{"formula": "CuInTc2O6", "sg": "R3", "xc": "r²SCAN+U", "bulk modulus [GPa]": 200}
{"formula": "orthorhombic Th8CrNi3Si2O14", "sg": "Amm2", "xc": "DFT-r2SCAN", "calculated band gap [eV]": 0.00}